Computed values

Within GAM, SnMgCu2S2Se2 [C2] is found to have a mean electron effective mass of 0.11 m_e.
Within DFT (PBEsol), ordered Ga0.4Al0.6P [R3m] (+3.6% [11-20] uniaxial strain) is found to have a mean electron effective mass of 0.36 m_e.
Within DFT (PBEsol), La3Y2LuO9 [P3m1] (-0.75% biaxial strain in the (10-10) plane) (remark: doubtful) is found to have a mean electron effective mass of 2.00 m_e.
Within DFT-LDA, HfKCs2OF5 [I4mm] is found to have a mean electron effective mass of 0.47 m_e.
Within BLYP+D3, HP1-silicon disulfide (+1.2% [010]/[100] shear strain) (remark: doubtful) is found to have a mean electron effective mass of 0.63 m_e.
Within DFT (PBEsol), NaYGe2S4 [P2/m] is found to have a mean electron effective mass of 0.55 m_e.
Within HSE06 hybrid DFT, Ag3ScAs2O8 [C2/m] ((100) in-plane biaxial strain of +1.6%) is found to have a mean electron effective mass of 0.39 m_e.
bismuth dioxide [C2/c] (biaxially strained by +3% in the (001) plane, cell otherwise fixed) was studied in r2SCAN meta-GGA, where its mean electron effective mass equals 0.85 m_e.
ordered Sr2Zn0.5Cd0.5Sn2OS6 [P-4] was studied in DFT (PBEsol), where its mean electron effective mass equals 0.23 m_e.
Within r2SCAN meta-GGA, HfZr2SrBa2O9 [P-3m1] is found to have a mean electron effective mass of 0.51 m_e.
Tl2GeSe3 [P-1] (+1.5% biaxial strain in the (001) plane, other dimensions held) was studied in DFT (PBEsol), where its mean electron effective mass equals 0.35 m_e.
In2CrO6 [I-42m] was studied in DFT (PBEsol), where its mean electron effective mass equals 0.42 m_e.
ordered Mg0.25Zn0.75Se0.75Te0.25 [Amm2] was studied in r2SCAN-L, where its mean electron effective mass equals 0.15 m_e.
Within r2SCAN+rVV10, krypton [P63/mmc] (pressure: 2 GPa) is found to have a mean electron effective mass of 0.39 m_e. In experiments on Kr (solid, Fm-3m) at ambient pressure, the electron mass is 0.5 m_e (from Wannier series of methyl iodide impurity, impurity absorption spectra).
RbPbBr3 [Pnma] was studied in r2SCAN meta-GGA, where its mean electron effective mass equals 0.63 m_e.
Within r2SCAN meta-GGA, TaLaMg2O6 [R-3] (+1% [11-20] uniaxial strain) (remark: doubtful) is found to have a mean electron effective mass of 1.23 m_e.
Within HSE06 hybrid DFT, PdSrSb2O6 [R3] is found to have a mean electron effective mass of 1.10 m_e.
Within DFT (PBEsol), Ga2AlAg3S6 [P31c] (+1.6% [11-20] uniaxial strain) is found to have a mean electron effective mass of 0.34 m_e.
Sr3SiO [Pnma] ((001) in-plane biaxial strain of +2.4%) was studied in r2SCAN meta-GGA, where its mean electron effective mass equals 0.22 m_e.
C4H6N2S3 [P21/c] was studied in HSE12, where its mean electron effective mass equals 2.76 m_e.
PdRuHf2As2 [I-42d] was studied in r2SCAN meta-GGA, where its mean electron effective mass equals 0.18 m_e.
Within TPSS, boron nitride [P42/mnm] is found to have a mean electron effective mass of 0.42 m_e.
Ga2Al3N5 [Imm2] (+6.75% shear strain between [001] and [100]) was studied in r2SCAN meta-GGA, where its mean electron effective mass equals 0.26 m_e.
Within DFT (PBEsol), NaGaPH [P63mc] is found to have a mean electron effective mass of 0.32 m_e.
Within r2SCAN+rVV10, C10H14O4Pt [P-1] (remark: doubtful) is found to have a mean electron effective mass of 2.57 m_e.
zinc-blende BeSe [F-43m] was studied in TASK, where its mean electron effective mass equals 0.34 m_e.
C16H4Br4N4 [P-1] was studied in vdW-DF2 (remark: doubtful), where its mean electron effective mass equals 3.42 m_e.
Within DFT (PBEsol), Al5B2P2As5 [R3m] (biaxially strained by +3% in the (0001) plane, cell otherwise fixed) (remark: doubtful: the gap is so narrow that the bands may be inverted) is found to have a mean electron effective mass of 0.25 m_e.
Within DFT (PBEsol), BaO6Br2 [C2/c] (remark: doubtful: two programs disagree under PBEsol) is found to have a mean electron effective mass of 1.45 m_e.
Within r2SCAN meta-GGA, Ba2PbTeO6 [C2/m] (remark: doubtful) is found to have a mean electron effective mass of 0.42 m_e.
Within r2SCAN+D3(BJ), C4H5Br3O3 [P-1] (pressure: 6 GPa) is found to have a mean electron effective mass of 1.11 m_e.
hexagonal diamond silicon (+2.25% [11-20]/[0001] shear strain) was studied in r2SCAN meta-GGA (remark: doubtful), where its mean electron effective mass equals 0.27 m_e. Experimentally, unstrained Si (phase not stated) has an electron mass of 0.19 m_e (lowest value of the anisotropic mass).